{"compound": "Ti3AlC(100)/Ca2Ge(100) stack", "method": "r²SCAN+rVV10 with HSE06 band edges", "remark": "this method failed a lab check: a barrier's change between two metals on one substrate", "Ec − EF at the interface [eV]": 0.279, "EF − Ev at the interface [eV]": 0.416}
{"compound": "FePt(100)/SrAl4O7(001) stack, coincidence cell 3", "method": "r²SCAN+rVV10 with HSE06 band edges", "remark": "this method failed a lab check: a barrier's change between two metals on one substrate", "Ec − EF at the interface [eV]": 1.71, "EF − Ev at the interface [eV]": 3.88}
{"compound": "V3B2(100)/CuBSe2(110) stack", "method": "r²SCAN+rVV10 with HSE06 band edges", "remark": "this method failed a lab check: a barrier's change between two metals on one substrate", "Ec − EF at the interface [eV]": 1.80, "EF − Ev at the interface [eV]": 0.541}
{"compound": "PtSn2(110)/Cu2SiS3(010) stack", "method": "r²SCAN+rVV10 with HSE06 band edges", "remark": "this method failed a lab check: a barrier's change between two metals on one substrate", "Ec − EF at the interface [eV]": 1.70, "EF − Ev at the interface [eV]": 0.805}
{"compound": "Fm-3m Pd(111) on C2/m SrBi2O4(100)", "method": "r²SCAN+rVV10 with HSE06 band edges", "remark": "this method failed a lab check: a barrier's change between two metals on one substrate", "Ec − EF at the interface [eV]": 1.75, "EF − Ev at the interface [eV]": 1.78}
{"compound": "VRh3(110)/cubic ZrO2(110) stack", "method": "r²SCAN+rVV10 with HSE06 band edges", "remark": "this method failed a lab check: a barrier's change between two metals on one substrate", "Ec − EF at the interface [eV]": 1.33, "EF − Ev at the interface [eV]": 3.67}
{"compound": "Ir(100)/CaHCl(001) stack, coincidence cell 2", "method": "r²SCAN+rVV10 with HSE06 band edges", "remark": "this method failed a lab check: a barrier's change between two metals on one substrate", "Ec − EF at the interface [eV]": 2.26, "EF − Ev at the interface [eV]": 2.67}
{"compound": "Cu(110)/V2O5(001) stack", "method": "r²SCAN+rVV10 with HSE06 band edges", "remark": "this method failed a lab check: a barrier's change between two metals on one substrate", "Ec − EF at the interface [eV]": 0.323, "EF − Ev at the interface [eV]": 2.51}